Simulation summary

Nb2PdTe4 (C2/m) was studied in r²SCAN, where its elastic constant (C44) equals 36.1 GPa, its elastic constant (C55) equals 23.1 GPa, its elastic constant (C66) equals 18.1 GPa, its elastic constant (C15) equals -7.4 GPa, its elastic constant (C25) equals 18.8 GPa and its elastic constant (C35) equals -1.3 GPa.
Within r2SCAN+rVV10, BiNiZr (Cmcm) is found to have an elastic constant (C44) of 19.6 GPa, an elastic constant (C55) of 37.3 GPa and an elastic constant (C66) of 3.4 GPa.
Within r2SCAN+rVV10, AgBrF5 (P-1) is found to have a hole mass (along [101]) of 0.71 m_e, a hole mass (at 5° from the normal to the ac plane) of 9.7 m_e and a hole mass (at 16° from [10−1]) of 23 m_e.
C26H18Br2Cl2CuN4O6S2 (P-1) was studied in r2SCAN+rVV10, where its mean spins with what they induce (Cu) equals 1 μB.
Mg14HfNb (Amm2) was studied in r²SCAN, where its electrons per atom (filled shells, Hf 5d) equals 3.7, its band centre from the Fermi level (filled shells, Hf 5d) equals -1.26 eV, its electrons per atom (filled shells, Nb 4d) equals 5.0 and its band centre from the Fermi level (filled shells, Nb 4d) equals -1.25 eV.
Zr(HPO4)2·H2O (P21/c) was studied in r2SCAN+rVV10, where its nearest neighbours (H–O) equals 0.97 Å, its nearest neighbours (P–O) equals 1.52 Å and its nearest neighbours (Zr–O) equals 2.06 Å.
Within r²SCAN, In2O3 (C2/m) is found to have an energy above hull of 87 meV/atom, a cohesive energy of 4.43 eV/atom and a density of 6.99 g/cm³. Experimentally, In2O3 (Ia-3) has a cohesive energy of 4.49 eV per atom. Experimentally, In2O3 (bcc, Ia-3) has a density of 7.18 g/cm³.
Al2GaNi5 (Cmmm) was studied in r²SCAN, where its mean Bader basin volume (Ni) equals 13.6 Å³, its mean Bader basin volume (Ga) equals 12.1 Å³ and its mean Bader basin volume (Al) equals 5.4 Å³.
As2La4O3S6 (Iba2) was studied in r²SCAN, where its elastic constant (C11) equals 77.0 GPa, its elastic constant (C12) equals 42.3 GPa, its elastic constant (C13) equals 27.1 GPa, its elastic constant (C22) equals 59.1 GPa, its elastic constant (C23) equals 22.5 GPa and its elastic constant (C33) equals 104 GPa.
O8PbSe2U (Pmc2_1) was studied in r²SCAN, where its calculated least direct gap with spin-orbit coupling equals 1.98 eV.
Sc6NiRh (I4/mmm) was studied in r²SCAN, where its permittivity at 633 nm (ε1) equals -1.4 and its permittivity at 633 nm (ε2) equals 11.
Within r2SCAN + SOC, CS2 (Cmce) is found to have a r2SCAN gap with the coupling of 3.19 eV.
Within r2SCAN + SOC, KAu(N3)4 (C2/c) is found to have a r2SCAN gap with the coupling of 1.75 eV.
Within r2SCAN+rVV10, Cl8Cu3Np (P-1) is found to have a calculated band gap of 0.00 eV.
Within r²SCAN, BaOsGa3 (Pm-3m) is found to have a colour CIELAB (L*) of 69, a colour CIELAB (a*) of -1, a colour CIELAB (b*) of -4 and a colour CIELAB (C*) of 4.
AuBa2Sb3 (Fmmm) was studied in r2SCAN+rVV10, where its nearest neighbours (Au–Sb) equals 2.66 Å and its nearest neighbours (Ba–Sb) equals 3.50 Å.
AuLaSnSr (F-43m) was studied in r²SCAN, where its colour CIELAB (L*) equals 81, its colour CIELAB (a*) equals -5, its colour CIELAB (b*) equals -1 and its colour CIELAB (C*) equals 5.
PdSi2Sr (Cmcm) was studied in r²SCAN, where its elastic constant (C44) equals 59.5 GPa, its elastic constant (C55) equals 39.1 GPa and its elastic constant (C66) equals 38.2 GPa.
Co8HfNb3 (R3m) was studied in r2SCAN + SOC, where its magnetic anisotropy constant equals -0.38 MJ/m³, its magnetic anisotropy energy equals -0.047 meV per magnetic atom and its spin magnetisation equals 0.86 T.
W2Mn3Si (R-3m) was studied in r²SCAN, where its field gradient Vzz (W) equals -8.30 ×10²¹ V/m², its field gradient's asymmetry (W) equals 0.00, its field gradient Vzz (Mn) equals -3.09 ×10²¹ V/m², its field gradient's asymmetry (Mn) equals 0.25, its quadrupole coupling size (Mn) equals 24.7 MHz and its highest NQR line (Mn) equals 7.31 MHz.
Cu8Fe2O21P4 (C2) was studied in r2SCAN+U, where its shear modulus equals 52.3 GPa, its Young's modulus equals 135 GPa, its Poisson ratio equals 0.29, its density equals 4.33 g/cm³, its hydrostatic bulk modulus equals 100 GPa and its universal anisotropy index equals 0.31.
Within r²SCAN, C15b GdMgNi4 is found to have a bulk modulus of 131 GPa.
RbPbRhCl6 (P312) was studied in r2SCAN+rVV10, where its field gradient Vzz (Rh) equals 1.05 ×10²¹ V/m², its field gradient's asymmetry (Rh) equals 0.00, its field gradient Vzz (Cl) equals 17.3 ×10²¹ V/m², its field gradient's asymmetry (Cl) equals 0.47, its quadrupole coupling size (Cl) equals 34.1 MHz and its highest NQR line (Cl) equals 17.7 MHz.
Al6Au3Co (P3m1) was studied in r²SCAN, where its reflectance (450 nm) equals 54 %, its reflectance (550 nm) equals 54 %, its reflectance (633 nm) equals 51 % and its reflectance (650 nm) equals 51 %.